## corundum vanadium sesquioxide
PBEsol results
E_f: -2.4 eV per atom
measured: formation enthalpy = -1219.4 kJ/mol (298 K)

## Ti2ZrBa3O9 [#25]
r2SCAN results
longest Zr bond length in the first coordination shell: 2.139 Å